compound & symmetry & case & theory & remark & result \\
\hline
rocksalt magnesia & - & $\mathrm{Sc_{Mg}}$-$\mathrm{Sc_{Mg}}$ complex, charge 0, spin 1, about D2h symmetry, nucleus: O with 5 Mg at 2.07 to 2.12 Å and 1 Sc at 2.25 Å, 2.25 Å from the atom with the most spin, mean of 4 alike & DD-PBE0 on HSE06 geometries & - & isotropic ¹⁷O hyperfine coupling a 0.19 MHz; axial ¹⁷O hyperfine coupling b (A∥ = a + 2b) -0.53 MHz; net spin on the atom (in its Voronoi cell) 0.018 electrons \\
ordered Hf$_{0.5}$Zr$_{0.5}$O$_2$ & Pc & $\mathrm{Y_{Zr}}$-$\mathrm{Ta_{Hf}}$ complex, polar orthorhombic phase, Hf and Zr in alternate (001) planes, charge +1, spin 1/2, about C1 symmetry, nucleus: O with 2 Hf at 2.09 to 2.13 Å, 1 Zr at 2.20 Å and 1 Y at 3.02 Å, 2.7 Å from the atom with the most spin & r²SCAN on HSE06 geometries & a lower, rearranged state exists; in a test radical the isotropic part was over 25% off the all-electron value & isotropic ¹⁷O hyperfine coupling a -11.7 MHz; axial ¹⁷O hyperfine coupling b (A∥ = a + 2b) -11.4 MHz \\
α-aluminum oxide & R-3c & $\mathrm{V_{O}}$-$\mathrm{La_{Al}}$ complex, charge -1, spin 1/2, about C1 symmetry, nucleus: O with 4 Al at 1.86 to 2.06 Å, 2.9 Å from the atom with the most spin & HSE06 & - & isotropic ¹⁷O hyperfine coupling a -24.8 MHz; axial ¹⁷O hyperfine coupling b (A∥ = a + 2b) -2.93 MHz; quadrupole coupling eQVzz/h of ¹⁷O 2.74 MHz; field-gradient asymmetry η 0.27; net spin on the atom (in its Voronoi cell) 0.024 electrons; net s spin on the atom (in its PAW sphere) 0.003 electrons \\
polar orthorhombic hafnia & Pca2$_1$ & $\mathrm{V_{O}}$-$\mathrm{Si_{Hf}}$ complex, charge -3, spin 1/2, on the O site with 3 Hf at a mean 2.10 Å, about C1 symmetry, nucleus: O with 3 Hf at 2.06 to 2.11 Å, 2.93 Å from the atom with the most spin & PBEsol on HSE06 geometries & the electron may be partly the host's own & isotropic ¹⁷O hyperfine coupling a -14.1 MHz; axial ¹⁷O hyperfine coupling b (A∥ = a + 2b) -1.30 MHz; net spin on the atom (in its Voronoi cell) 0.021 electrons \\
zircon-type ZrSiO$_4$ & - & $\mathrm{N_{O}}$-$\mathrm{N_{O}}$ complex, charge +1, spin 1/2, about C1 symmetry, nucleus: O with 1 Si at 1.61 Å and 2 Zr at 2.15 to 2.31 Å, 2.83 Å from the atom with the most spin & DD-PBE0 on HSE06 geometries & a lower, rearranged state exists & isotropic ¹⁷O hyperfine coupling a -3.53 MHz; axial ¹⁷O hyperfine coupling b (A∥ = a + 2b) -2.71 MHz; quadrupole coupling eQVzz/h of ¹⁷O -2.79 MHz; net spin on the atom (in its Voronoi cell) 0.014 electrons \\
monoclinic zirconium dioxide & P2$_1$/c & $\mathrm{Nb_{Zr}}$-$\mathrm{Hf_{Zr}}$ complex, charge -1, spin 1, about C1 symmetry, nucleus: O with 3 Zr at 2.14 to 2.22 Å and 1 Nb at 2.27 Å, 2.27 Å from the atom with the most spin & HSE06 & - & isotropic ¹⁷O hyperfine coupling a 1.72 MHz; axial ¹⁷O hyperfine coupling b (A∥ = a + 2b) 1.03 MHz; quadrupole coupling eQVzz/h of ¹⁷O -1.15 MHz; field-gradient asymmetry η 0.44; net spin on the atom (in its Voronoi cell) 0.045 electrons; net s spin on the atom (in its PAW sphere) -0.001 electrons \\
bixbyite indium(III) oxide & - & $\mathrm{F_{i}}$-$\mathrm{Mo_{In}}$ complex, charge 0, spin 1, on the In site with 6 O at a mean 2.19 Å, about C1 symmetry, nucleus: O with 1 Mo at 1.96 Å and 2 In at 2.10 to 2.17 Å, 1.96 Å from the atom with the most spin & DD-PBE0 on HSE06 geometries & - & isotropic ¹⁷O hyperfine coupling a -0.78 MHz; axial ¹⁷O hyperfine coupling b (A∥ = a + 2b) -2.80 MHz; quadrupole coupling eQVzz/h of ¹⁷O 3.89 MHz; net spin on the atom (in its Voronoi cell) 0.042 electrons \\
cubic yttria & - & $\mathrm{Bi_{Y}}$ center, charge -1, spin 1/2, on the Y site with 6 O at a mean 2.28 Å, about C3 symmetry, nucleus: O with 3 Y at 2.19 to 2.28 Å, 2.61 Å from the atom with the most spin, mean of 3 alike & PBEsol on HSE06 geometries & this charge is never the stable one & isotropic ¹⁷O hyperfine coupling a -28.4 MHz; axial ¹⁷O hyperfine coupling b (A∥ = a + 2b) -5.08 MHz; quadrupole coupling eQVzz/h of ¹⁷O -1.90 MHz; net spin on the atom (in its Voronoi cell) 0.049 electrons \\
zircon-type hafnium orthosilicate & - & $\mathrm{Co_{Hf}}$ center, charge -2, spin 3/2, about Cs symmetry, nucleus: O with 1 Si at 1.61 Å, 1 Co at 2.15 Å and 1 Hf at 2.16 Å, 2.15 Å from the atom with the most spin, mean of 2 alike & r²SCAN on HSE06 geometries & in a test radical the isotropic part was over 25% off the all-electron value & isotropic ¹⁷O hyperfine coupling a -14.7 MHz; axial ¹⁷O hyperfine coupling b (A∥ = a + 2b) -2.08 MHz \\
rutile SnO2 & P42/mnm & Mo on Sn's site, charge +1, spin 1/2, about D2h symmetry, nucleus: O with 3 Sn at 2.06 Å, 3.61 Å from the atom with the most spin, mean of 4 alike & HSE06 & - & isotropic ¹⁷O hyperfine coupling a -0.90 MHz; axial ¹⁷O hyperfine coupling b (A∥ = a + 2b) 0.22 MHz; quadrupole coupling eQVzz/h of ¹⁷O 6.70 MHz; field-gradient asymmetry η 0.09; net spin on the atom (in its Voronoi cell) 0.001 electrons \\
rutile (titania) & - & $\mathrm{Ru_{Ti}}$ center, charge 0, spin 1, about D2h symmetry, nucleus: O with 3 Ti at 1.95 to 1.98 Å, 4.08 Å from the atom with the most spin, mean of 8 alike & PBEsol on HSE06 geometries & - & isotropic ¹⁷O hyperfine coupling a -0.21 MHz; axial ¹⁷O hyperfine coupling b (A∥ = a + 2b) -0.39 MHz; quadrupole coupling eQVzz/h of ¹⁷O 1.01 MHz; net spin on the atom (in its Voronoi cell) 0.004 electrons \\
β-Ga2O3 & C2/m & Li on Ga's site next to Ti on Ga's site, charge +1, spin 1, on the Ga site with 4 O at a mean 1.84 Å and the Ga site with 6 O at a mean 2.00 Å, about C1 symmetry, nucleus: O with 3 Ga at 1.85 to 2.01 Å, 2.48 Å from the atom with the most spin & PBEsol on HSE06 geometries & - & isotropic ¹⁷O hyperfine coupling a -13.6 MHz; axial ¹⁷O hyperfine coupling b (A∥ = a + 2b) -16.6 MHz; quadrupole coupling eQVzz/h of ¹⁷O 2.06 MHz; net spin on the atom (in its Voronoi cell) 0.206 electrons \\
tetragonal STO & I4/mcm & $\mathrm{V_{O}}$-$\mathrm{Mg_{Ti}}$ complex, charge +1, spin 1/2, on the O site with 4 Sr and 2 Ti at a mean 2.49 Å, about C1 symmetry, nucleus: O with 2 Ti at 1.93 to 2.02 Å and 3 Sr at 2.65 to 2.85 Å, 2.85 Å from the atom with the most spin & PBEsol on HSE06 geometries & this charge is never the stable one; some of the distortion may be the host's own & isotropic ¹⁷O hyperfine coupling a -3.99 MHz; axial ¹⁷O hyperfine coupling b (A∥ = a + 2b) -7.93 MHz; quadrupole coupling eQVzz/h of ¹⁷O -1.13 MHz; net spin on the atom (in its Voronoi cell) 0.051 electrons \\
hexagonal lanthana & P-3m1 & $\mathrm{V_{O}}$-$\mathrm{Si_{La}}$ complex, charge 0, spin 1/2, on the O site with 4 La at a mean 2.39 Å, about Cs symmetry, nucleus: O with 1 Si at 1.71 Å and 3 La at 2.57 to 2.68 Å, 4.36 Å from the atom with the most spin, mean of 2 alike & r²SCAN on HSE06 geometries & this charge is never the stable one; in a test radical the isotropic part was over 25% off the all-electron value & isotropic ¹⁷O hyperfine coupling a -4.12 MHz; axial ¹⁷O hyperfine coupling b (A∥ = a + 2b) -0.40 MHz \\
alpha-quartz silicon dioxide & P3$_2$21 & $\mathrm{S_{O}}$-$\mathrm{Hf_{Si}}$ complex, charge +1, spin 1/2, about C1 symmetry, nucleus: O with 2 Si at 1.62 Å, 3.25 Å from the atom with the most spin & r²SCAN on HSE06 geometries & in a test radical the isotropic part was over 25% off the all-electron value & isotropic ¹⁷O hyperfine coupling a -9.05 MHz; axial ¹⁷O hyperfine coupling b (A∥ = a + 2b) -2.66 MHz \\
B4 zinc(II) oxide & - & $\mathrm{V_{Zn}}$-$\mathrm{Li_{Zn}}$ complex, charge -1, spin 1, about C1 symmetry, nucleus: O with 3 Zn at 2.00 to 2.02 Å, 3.68 Å from the atom with the most spin & PBEsol on HSE06 geometries & - & isotropic ¹⁷O hyperfine coupling a -8.54 MHz; axial ¹⁷O hyperfine coupling b (A∥ = a + 2b) -27.9 MHz; quadrupole coupling eQVzz/h of ¹⁷O -2.76 MHz; net spin on the atom (in its Voronoi cell) 0.402 electrons \\